DFT results

formula, space group, system, method, remark, surface energy [J/m2]
Hf₄NiSn(1 0 1) surface, "P4/mcc, No. 124", film 8.4 angstroms in thickness, HSE, doubtful: it includes the strain energy of another functional's geometry, 1.67
Mn₂Fe₃Ni₂(1 0 0) surface, "C2/m, No. 12", film 4.9 angstroms in thickness, SCAN+rVV10, not the ground state; doubtful: it includes the strain energy of another functional's geometry, 2.39
CaFePN, P4/nmm, "(100) surface, 7.3 Å film", vdW-DF-cx, doubtful: it includes the strain energy of another functional's geometry, 2.17
NiNbO₄(0 0 1) surface, "C2/m, No. 12", film 12.2 angstroms in thickness, SevenNet-0 (machine-learned potential), -, 0.66
Hf3MoRu2, P4/mmm, "(110) surface, 9.1 Å film", r²SCAN+SOC, doubtful: it includes the strain energy of another functional's geometry, 2.52
ZrPd₂Zn₂(1 0 1) surface, "P4/mbm, No. 127", film 10.6 angstroms in thickness, MACE-MPA-0 (machine-learned potential), "doubtful: the cell, or its vacuum, may be too small for this result", 1.38
TiNb₂Ge₂(1 0 0) surface, "P4/mbm, No. 127", film 13.5 angstroms in thickness, PET-MAD-S 1.6 (machine-learned potential), -, 2.42
Pt₄Pd₄Bi(1 0 0) surface, "I4/mmm, No. 139", film 4.2 angstroms in thickness, HISS, doubtful: it includes the strain energy of another functional's geometry, 1.68
Mn₂Fe₄Ni(11-20) surface, "R-3m, No. 166", film 6.0 angstroms in thickness, PET-OMat-S (machine-learned potential), -, 2.51
Cs₂SnCl₂I₂(1 0 0) surface, "I4/mmm, No. 139", film 8.3 angstroms in thickness, SevenNet-l3i5 (machine-learned potential), -, 0.10
Y₃ScIn₄(1 1 0) surface, "P4/mmm, No. 123", film 12.9 angstroms in thickness, HSE12s, doubtful: it includes the strain energy of another functional's geometry, 0.92
MgBeSe2, I-42d, "(110) surface, 10.0 Å film", GGA-PBEsol, -, 0.53
Ba4SnF10, I4/m, "(100) surface, 9.6 Å film", r²SCAN, -, 0.82
Ag₈Sb(1 0 0) surface, "I4/mmm, No. 139", film 8.7 angstroms in thickness, r²SCAN+SOC, doubtful: it includes the strain energy of another functional's geometry, 0.91
YbVO₃(0 0 1) surface, "Pnma, No. 62", film 5.2 angstroms in thickness, GGA-PBEsol, -, 1.31
ordered PbSe₀.₈Te₀.₂(0 0 1) surface, "I4/mmm, No. 139", film 15.4 angstroms in thickness, GGA-PBEsol, -, 0.25